{"formula": "monoclinic GeSi2O6", "sg": "C2, #5", "xc": "GW (G0W0 from PBE)", "theoretical electronic band gap [eV]": 7.66}